Computed values

Calculations on ZnCP2 (C2/m) with DFT-LDA yield a theoretical energy band gap of 0.00 eV.

Calculations on In3Ga2P3As2 (Imm2) (+2% biaxial strain in the (001) plane) with DFT (PBEsol) yield a theoretical energy band gap of 0.28 eV.

Calculations on FeAuF6 (R-3) with DFT (r2SCAN) yield a theoretical energy band gap of 1.22 eV.

With hybrid DFT (HSE06), we obtain for Ga2BP3 (Cmc21) (+0.75% uniaxial strain along [010]) a theoretical energy band gap of 1.78 eV.